Computed values

Task: estimate the DFT (LDA) result for C substituting for N (site 1 of 2) in HfTi2N3 in Immm (6.67% C).
Answer: density of states N(E) averaged over approximately E_F ± 0.4 eV 0.400 states/eV per atom

Q: What does DFT-PBE give for ZrWSi in P-62m, #189 (remark: doubtful)?
A: The density of states N(E) averaged over approximately E_F ± 0.4 eV is 0.827 states/eV per atom.

Task: estimate the DFT-PBEsol result for a neutral oxygen vacancy in eta-Zr4Pd2O (28-atom supercell).
Answer: density of states N(E) averaged over approximately E_F ± 0.4 eV 1.044 states/eV per atom

Task: estimate the GFN1-xTB (tight binding) result for arsenic at the carbon position in Ge7C in P-43m, #215 (sublattice concentration 1/4).
Answer: density of states N(E) averaged over approximately E_F ± 0.4 eV 0.135 states/eV per atom

Task: estimate the DFT-PBEsol result for hafnium at the titanium position in A15 Ti3Ir (doped with 8.33% hafnium).
Answer: density of states N(E) averaged over approximately E_F ± 0.4 eV 1.256 states/eV per atom

Q: What does DFT-PBEsol give for WMoRu6 in P-6m2, #187?
A: The density of states N(E) averaged over approximately E_F ± 0.4 eV is 0.942 states/eV per atom.

Task: estimate the DFT (LDA) result for SrCuSb in P63/mmc (remark: doubtful).
Answer: density of states N(E) averaged over approximately E_F ± 0.4 eV 0.139 states/eV per atom

Q: What does DFT-PBEsol give for lithium at the gallium position in Be4ReGa in F-43m, #216 (sublattice concentration 1/8)?
A: The density of states N(E) averaged over approximately E_F ± 0.4 eV is 0.465 states/eV per atom.

Q: What does r2SCAN+rVV10 give for Hf5Al2C3 in R-3m, #166?
A: The density of states N(E) averaged over approximately E_F ± 0.4 eV is 0.265 states/eV per atom.

Task: estimate the DFT (LDA) result for bismuth at the germanium position in Si2CGe in P-4m2, #115 (sublattice concentration 1/8).
Answer: density of states N(E) averaged over approximately E_F ± 0.4 eV 0.251 states/eV per atom

Q: What does DFT-PBEsol give for copper at the gold position (next to 6 In and 3 La) in LaAuIn in P-62m, #189 (sublattice concentration 1/9)?
A: The density of states N(E) averaged over approximately E_F ± 0.4 eV is 0.563 states/eV per atom.

Q: What does DFT (LDA) give for neutral antisite cobalt on the aluminum sublattice (next to 6 Al, 4 Co and 4 Ir) in IrCoCuAl3 in P4mm, #99 (24-atom supercell)?
A: The density of states N(E) averaged over approximately E_F ± 0.4 eV is 0.492 states/eV per atom, the near-E_F spin polarization is -31.87 % and the largest local magnetic moment (spin contribution) is 1.533 Bohr magnetons.

Task: estimate the WC result for an atomically thin sheet of BiSbTa2Se8.
Answer: density of states N(E) averaged over approximately E_F ± 0.4 eV 0.290 states/eV per atom

Task: estimate the BLYP result for YRu2Si2 in I4/mmm.
Answer: density of states N(E) averaged over approximately E_F ± 0.4 eV 0.478 states/eV per atom

Q: What does DFT-PBE give for MnW in Pm-3m?
A: The density of states N(E) averaged over approximately E_F ± 0.4 eV is 1.255 states/eV per atom, the near-E_F spin polarization is 34.98 % and the largest local magnetic moment (spin contribution) is 0.406 Bohr magnetons.

Task: estimate the GFN1-xTB (tight binding) result for a neutral S-on-W antisite in NbWS2Se2 in P3m1 (24-atom cell).
Answer: density of states N(E) averaged over approximately E_F ± 0.4 eV 0.694 states/eV per atom

Q: What does PW91 give for a neutral Co-on-Fe antisite in B2 CoFe in Pm-3m (32-atom cell)?
A: The density of states N(E) averaged over approximately E_F ± 0.4 eV is 0.834 states/eV per atom, the near-E_F spin polarization is -63.98 %, the total magnetic moment per cell is 69.84 Bohr magnetons and the largest local magnetic moment (spin contribution) is 2.697 Bohr magnetons.

Task: estimate the DFT-PBE result for cadmium at the tin position in Au2In3Sn in R3m, #160 (sublattice concentration 1/4).
Answer: density of states N(E) averaged over approximately E_F ± 0.4 eV 0.346 states/eV per atom

Q: What does DFT-PBEsol give for a neutral nitrogen vacancy (next to 6 Hf) in Hf2Zr2CN3 in P-6m2, #187 (32-atom supercell)?
A: The density of states N(E) averaged over approximately E_F ± 0.4 eV is 0.287 states/eV per atom.

Q: What does DFT-PBEsol give for Zn substituting for Pt in orthorhombic PtSi in Pnma (1 in 16)?
A: The density of states N(E) averaged over approximately E_F ± 0.4 eV is 0.272 states/eV per atom.

Q: What does WC give for LaPt2GeSi in P4/nmm, #129?
A: The density of states N(E) averaged over approximately E_F ± 0.4 eV is 0.516 states/eV per atom.

Q: What does rVV10 give for aluminum at the indium position in LaNbInC in P6_3mc, #186 (doped with 25% aluminum)?
A: The density of states N(E) averaged over approximately E_F ± 0.4 eV is 0.659 states/eV per atom.

Task: estimate the DFT-r2SCAN result for AlCu in P4/mmm, #123.
Answer: density of states N(E) averaged over approximately E_F ± 0.4 eV 0.277 states/eV per atom

Q: What does DFT (LDA) give for Cu4In3Sn in Pmm2?
A: The density of states N(E) averaged over approximately E_F ± 0.4 eV is 0.335 states/eV per atom.

Task: estimate the DFT-r2SCAN result for AlB3P2Sb2 in Cmm2.
Answer: density of states N(E) averaged over approximately E_F ± 0.4 eV 0.038 states/eV per atom

Task: estimate the PBE+D3 result for a neutral germanium vacancy (next to 1 Ge and 3 Sn) in SnGe in P2_1/m, #11 (24-atom supercell).
Answer: density of states N(E) averaged over approximately E_F ± 0.4 eV 0.320 states/eV per atom

Q: What does DFT-r2SCAN give for iron at the molybdenum position in Ti3MoSi4 in Pmmm, #47 (at a (010) biaxial strain of -1.5% (ordered structure's axes), site fraction 1/4)?
A: The density of states N(E) averaged over approximately E_F ± 0.4 eV is 0.573 states/eV per atom, the near-E_F spin polarization is 3.17 %, the total magnetic moment per cell is 2.519 Bohr magnetons and the largest local magnetic moment (spin contribution) is 2.401 Bohr magnetons.

Q: What does r2SCAN+D3(BJ) give for P substituting for C (next to 4 Hf and 2 Ta) in HfTa2C3 in I4/mmm (1 in 15)?
A: The density of states N(E) averaged over approximately E_F ± 0.4 eV is 0.292 states/eV per atom.

Q: What does DFT-PBE give for neutral oxygen at an interstitial site in HfZrC2 in R-3m, #166 (28-atom supercell)?
A: The density of states N(E) averaged over approximately E_F ± 0.4 eV is 0.158 states/eV per atom.

Q: What does DFT-PBEsol give for neutral antisite tantalum on the niobium sublattice in TaNbC in P3m1, #156 (27-atom supercell)?
A: The density of states N(E) averaged over approximately E_F ± 0.4 eV is 0.361 states/eV per atom.

Q: What does SCAN give for TiVSi4 in P2_1/m, #11?
A: The density of states N(E) averaged over approximately E_F ± 0.4 eV is 0.435 states/eV per atom.

Task: estimate the DFT-PBEsol result for C substituting for N in ZrN in P63/mmc (under +0.8% of biaxial strain in the (0001) plane, 1 in 18).
Answer: density of states N(E) averaged over approximately E_F ± 0.4 eV 0.263 states/eV per atom